Nb₈CN₃ (space group P3̄m1) / LDA / density of states N(E) averaged over approximately EF ± 0.4 eV: 0.431 states/eV per atom
CuNb2O6 (space group P-1), Au substituting for Cu, 1 in 4 / r2SCAN (remark: not the ground state) / maximum local spin moment: 0.683 μ_B
Sc₅CuS₈ (space group F4̄3m) / PET-MAD-S 1.6 (machine-learned potential) / G_VRH: 27.25 GPa / E_VRH: 72.92 GPa / C11: 100.2 GPa / C12: 62.23 GPa / C44: 34.73 GPa / Poisson's ratio (Voigt–Reuss–Hill average): 0.338
Ni₃GaTe₂ (space group P6₃/mmc) / rev-vdW-DF2 / calculated band-gap energy: 0.00 eV